- monoclinic ZrO2(-111) hydroxylated to 4.5 bridged OH groups/nm², surface Zr atom (bonded to 6 O, and to N of the adsorbate; 1.5 Å below the adsorbate-free surface's top heavy atom; one of 2 alike) beside the adsorbed product of the step O-Zr(C5H5)(NMe2)2* + O3 → O-Zr(NMe2)2(C5H5O3)* (earlier: ZrCp(NMe2)3 binds at O-H and loses NMe2 as HNMe2), adsorption density 0.75 nm⁻²: r2SCAN on r2SCAN+rVV10 geometries (remark: the product may have lower forms) Bader charge on Zr in the ground state 2.65 e, Bader atomic charge q(Zr) in the core-hole final state, hole charge counted 2.67 e, highest minus lowest initial-state Zr 3d5/2 core-level shift (CLS) among like atoms 0.30 eV
- HfZrO4 (hafnium zirconate) [Pc], interstitial O (O_i), polar orthorhombic phase, Hf and Zr in alternate (001) planes, charge 0, on the O site with 2 Zr at 2.04 to 2.16 Å and 1 Hf at 2.13 Å, atom: Zr with 8 O at 2.08 to 2.36 Å, 2.2 Å from the defect: DFT-r2SCAN ground-state Bader charge of Zr 2.66 e, Bader charge difference Δq of Zr (defective minus pristine crystal) -0.01 e
- gaseous zirconium tetraiodide (ZrI4), Zr atom (bonded to 4 I), isolated, in vacuum: r2SCAN on r2SCAN+rVV10 geometries Bader charge on Zr in the ground state 1.92 e, Bader atomic charge q(Zr) in the core-hole final state, hole charge counted 1.64 e
- Zr atom dissolved interstitially in amorphous TaN, starting positions at the largest voids, after relaxation, mean over sites: DFT-r2SCAN (remark: a learned potential made the glass) Bader effective charge of Zr at the easiest hop's saddle, positive for electron loss 1.76 e, volume assigned to zirconium by Bader partitioning at the transition state of the lowest-activation-energy hop 13.3 Å3, Zr magnetic moment at the saddle point of the easiest hop 0.0 Bohr magnetons, first-neighbor distance of Zr at the saddle of the hop with the lowest activation energy 2.13 Å